Computed values

freestanding HfO$_{2}$ membrane with (101) faces and 8 cation layers, derived from the polar oIII polymorph (Pca2_1), polar axis along c, 1×2 cell, OH⁻ added to the positive face and H⁺ to the negative face, 3 of each per 73 Å² cell / r²SCAN+rVV10 (remark: not checked against measurements) / mean bond length of O bound to 2 cations (at the polarization's negative face) 1.99 Å / mean Bader charge of O bound to 2 cations (at the polarization's negative face) -1.28 e / mean bond length of O bound to 3 cations (at the polarization's negative face) 2.12 Å / mean Bader charge of O bound to 3 cations (at the polarization's negative face) -1.32 e / mean bond length of OH bound to 1 cation (at the polarization's negative face) 1.99 Å / mean Bader charge of OH bound to 1 cation (at the polarization's negative face) -0.68 e